Simulation summary

Q: What does binary-encounter-Bethe (BEB) theory on Hartree-Fock orbitals with an ωB97M-V threshold give for gaseous RuH (name: ruthenium monohydride) (remark: not checked against measurements; its ionization threshold is unsure)?
A: The total cross section for ionization by electron impact at 10 eV is 0.485 Å², the total cross section for ionization by electron impact at 12 eV is 1.15 Å² and the total cross section for ionization by electron impact at 15 eV is 2.40 Å².

Q: What does binary-encounter-Bethe (BEB) theory on G0W0 levels//ωB97X-D3(BJ) give for gaseous RuF(CO)2 (name: dicarbonylfluororuthenium) (remark: not checked against measurements)?
A: The total cross section for ionization by electron impact at 10 eV is 0.00943 Å², the total cross section for ionization by electron impact at 12 eV is 0.482 Å², the total cross section for ionization by electron impact at 15 eV is 1.45 Å², the total cross section for ionization by electron impact at 20 eV is 3.68 Å², the total cross section for ionization by electron impact at 30 eV is 7.50 Å² and the total cross section for ionization by electron impact at 50 eV is 11.0 Å².

Q: What does binary-encounter-Bethe (BEB) theory on G0W0 levels//ωB97X-D3(BJ) give for gaseous Cp (name: cyclopentadienyl radical) (remark: not checked against measurements)?
A: The total cross section for ionization by electron impact at 10 eV is 0.388 Å², the total cross section for ionization by electron impact at 12 eV is 0.955 Å², the total cross section for ionization by electron impact at 15 eV is 2.20 Å², the total cross section for ionization by electron impact at 20 eV is 4.71 Å², the total cross section for ionization by electron impact at 30 eV is 8.47 Å² and the total cross section for ionization by electron impact at 50 eV is 11.5 Å².